crystal & symmetry & system & theory & remark & ΔE$_{sub}$ [eV] \\
\hline
triclinic RbSb$_{2}$Se$_{4}$ & P-1, No. 2 & $\mathrm{As_{Se}}$ center (site 3 of 4), 1 in every 24 substituted & DFT (PBEsol) & doubtful: this method may have relaxed the cell to another structure than the given one & 1.51 \\
HfPtSi & Pnma & Ga substituting for Si, 1 in 8 & DFT (PBEsol) & - & 0.83 \\
C15 TaCr$_{2}$ & - & $\mathrm{Pb_{Cr}}$ center, 1 in every 16 substituted & AM05 & doubtful: it includes the strain energy of another functional's geometry & 2.45 \\
tetragonal Ag$_{4}$TiTe$_{4}$ & I-42m, No. 121 & $\mathrm{Sb_{Ti}}$ center, 1 in every 4 substituted & hybrid DFT (HSE06) & doubtful: it includes the strain energy of another functional's geometry & 3.65 \\
tetragonal LiAg$_{3}$Br$_{4}$ & I-42m, No. 121 & $\mathrm{Pb_{Li}}$ center, 1 in every 4 substituted & hybrid DFT (HSE06) & doubtful: it includes the strain energy of another functional's geometry & 4.15 \\
tetragonal Ti$_{2}$Pd$_{9}$Ge & P4/mmm, No. 123 & $\mathrm{Li_{Pd}}$ center (site 3 of 4), 1 in every 36 substituted & r2SCAN+SOC & doubtful: it includes the strain energy of another functional's geometry & 0.49 \\
V$_{2}$AlC MAX phase & P6$_{3}$/mmc, No. 194 & $\mathrm{Mn_{V}}$ center, 1 in every 16 substituted & MACE-MPA-0 (machine-learned potential) & - & 0.88 \\
triclinic CdSnPAs & P1, No. 1 & $\mathrm{Se_{P}}$ center, 1 in every 10 substituted & PET-OMat-S+D3(BJ) (machine-learned potential) & - & -0.44 \\
hexagonal In$_{2}$AlAs$_{3}$ & P6$_{3}$mc, No. 186 & $\mathrm{Cd_{In}}$ center (site 1 of 2), 1 in every 16 substituted & DFT (r2SCAN) & - & 0.91 \\
IrPd3Al4 & R3 & In substituting for Al (next to 6 Al, 2 Ir and 5 Pd), 1 in 16 & PET-OMat-S (machine-learned potential) & - & 1.43 \\
monoclinic Ni$_{3}$GeS$_{2}$Se$_{2}$ & C2, No. 5 & $\mathrm{Cu_{Ni}}$ center (site 2 of 2), 1 in every 12 substituted & BEEF-vdW & doubtful: it includes the strain energy of another functional's geometry & 0.03 \\
orthorhombic Ca$_{4}$NAsTe & Cmcm, No. 63 & $\mathrm{P_{As}}$ center, 1 in every 4 substituted & DFT (r2SCAN) & - & 0.30 \\
monoclinic Pt$_{11}$Al$_{5}$ & P2/m, No. 10 & $\mathrm{Zn_{Pt}}$ center (site 1 of 7), 1 in every 22 substituted & MACE-MPA-0 (machine-learned potential) & - & -0.37 \\
BaMg8Al4 & I4/mmm & Ca substituting for Mg (10-fold site), 1 in 32 & r2SCAN+SOC & doubtful: it includes the strain energy of another functional's geometry & 0.33 \\
cubic SrTiO3 & Pm-3m & Se substituting for O, 1 in 24 & DFT (r2SCAN) & doubtful: the cell's symmetry or starting geometry may have kept it from a lower structure & 6.45 \\
Sr2PdSn3 & Fmmm & Li substituting for Pd, 1 in 4 & DFT (LDA) & - & 0.30 \\
trigonal MgZn$_{5}$Se$_{4}$Te$_{2}$ & P31m, No. 157 & $\mathrm{As_{Se}}$ center (site 1 of 2), 1 in every 12 substituted & DFT (r2SCAN) & - & 2.30 \\
orthorhombic HfTi$_{2}$N & Cmmm, No. 65 & $\mathrm{Cr_{Ti}}$ center, 1 in every 18 substituted & hybrid DFT (HSE06) & - & 2.44 \\
orthorhombic Sr$_{2}$Ag$_{4}$BiSb$_{3}$ & C222, No. 21 & $\mathrm{Ga_{Sb}}$ center (4-fold site), 1 in every 9 substituted & optB88-vdW & doubtful: it includes the strain energy of another functional's geometry & 0.10 \\
6R-TaS2 & R3m & Sn substituting for Ta (site 2 of 2), 1 in 8 & r2SCAN+rVV10 & - & 4.22 \\
stannite Ag$_{2}$CdSnSe$_{4}$ & - & $\mathrm{Cl_{Se}}$ center, 1 in every 20 substituted & vdW-DF3-opt2 & doubtful: it includes the strain energy of another functional's geometry & -0.47 \\
Heusler FeCo$_{2}$Ge & Fm-3m, No. 225 & $\mathrm{Mg_{Co}}$ center, 1 in every 16 substituted & DFT (PBEsol) & - & 1.36 \\
NbB2 & P-3m1 & Pb substituting for Nb, 1 in 18 & DFT (r2SCAN) & - & 8.43 \\
monoclinic MgHg$_{3}$ZnTe$_{5}$ & Cm, No. 8 & $\mathrm{Se_{Te}}$ center (site 3 of 5), 1 in every 15 substituted & DFT (r2SCAN) & - & -0.05 \\